Formula  System  Method  Remark  net Bader charge of the aluminum atom in the ground state [e]  Bader atomic charge q(Al) in the core-hole final state, hole charge counted [e]
amorphous Al2O3 bearing 7.2 OH groups per square nanometer  surface Al atom (bonded to 5 O, and to O of the adsorbate; 2.0 Å below the adsorbate-free surface's top heavy atom) beside intact adsorbed RuCpEt(CO)2, θ = 0.90 nm⁻²  r²SCAN on r²SCAN+rVV10 geometries  one small patch, and a learned potential made the glass; the surface is metastable, as it has a lower form  2.52  2.97